Calculated properties

Calculations on a Co atom occupying a Ga lattice site in gallium arsenide (GaAs) (charge -1, spin 3/2, about Td symmetry, nucleus: Ga with 4 As at 2.45 to 2.46 Å, 6.92 Å from the atom with the most spin, mean of 12 alike) with PBEsol on HSE06 geometries (remark: the isotropic part lacks core polarization) yield an isotropic ⁶⁹Ga hyperfine coupling a of 1.75 MHz and an axial ⁶⁹Ga hyperfine coupling b (A∥ = a + 2b) of 0.11 MHz.
Calculations on an O vacancy with added Cl near the interface of Al2O3 on Al0.25Ga0.75N(0001) (0.8 Å into the amorphous Al2O3 from interface 1, the Ga face, (0001), of Al0.25Ga0.75N against Al2O3) with HISS (remark: one site in one model; shallow levels aren't counted) yield a stable charge across the gap of Al0.25Ga0.75N of 1 e.
Calculations on the Cl–H complex (Cl$_\text{Se}$–H$_\text{i}$) in zinc selenide (ZnSe) (charge 0, atom: Se with 4 Zn at 2.44 to 2.47 Å, 4.0 Å from the defect) with r2SCAN meta-GGA yield a Bader charge of Se (ground state) of -0.80 e and a change in the Bader charge of Se (from the perfect crystal) of 0.00 e.
With r2SCAN meta-GGA, we obtain for an H atom (neighbours Zn at 1.66 Å (which has 3 O), In at 1.88 Å (5 O); nearest O at 2.83 and 2.86 Å) at an O vacancy holding two H (charge 0; as two H on metals; the missing O was bonded to 1 In and 2 Zn; nearest metals Zn at 2.0 Å, In at 2.0 Å, Zn at 2.3 Å, In at 3.2 Å and Ga at 3.5 Å) in amorphous multicomponent oxide with In, Ga and Zn cations in a mole ratio of 3:1:2 (remark: such values missed their lab check, which had only other elements; a learned potential made the glass) a quadrupole coupling C_Q of ²H of 0.061 MHz and a field-gradient asymmetry η of 0.39.